Simulation summary

crystal & system & theory & remark & result \\
\hline
HfO$_{2}$/SiO$_{2}$ on (001) Si$_{0.75}$Ge$_{0.25}$ coherently strained to silicon & Si vacancy with added H (charge 0; spin moment 1 μB; 2.7 Å into the Si0.75Ge0.25 from the Si0.75Ge0.25/SiO2 interface at the channel's upper face; nearest its centre are H at 0.6 Å, Si at 2.0 Å and Si at 2.2 Å) in a stack & PBEsol on HSE06 geometries & atoms' shifts narrowly missed their lab check; one small model of the interface; the alloy is an ordered stand-in & initial-state Ge 2p binding-energy shift caused by the defect (one atom 4.3 Å from the defect's centre) -0.13 eV; initial-state O 1s binding-energy shift caused by the defect (one atom 4.3 Å from the defect's centre) -0.03 eV; initial-state Si 2p binding-energy shift caused by the defect (one atom 4.4 Å from the defect's centre) -0.05 eV; initial-state Si 2p binding-energy shift caused by the defect (one atom 4.5 Å from the defect's centre) -0.09 eV; initial-state O 1s binding-energy shift caused by the defect (one atom 4.5 Å from the defect's centre) -0.05 eV \\
fully strained Si$_{0.5}$Ge$_{0.5}$ epilayer on (001)-oriented silicon & Si vacancy (charge 0; 2.0 Å into the Si from the interface; nearest its centre are Si at 2.0 Å, Si at 2.1 Å and Si at 2.1 Å) in a stack & PBEsol on HSE06 geometries & atoms' shifts narrowly missed their lab check; one small model of the interface & initial-state Ge 2p binding-energy shift caused by the defect (one atom 3.9 Å from the defect's centre) -0.06 eV; initial-state Si 2p binding-energy shift caused by the defect (one atom 4.4 Å from the defect's centre) -0.01 eV \\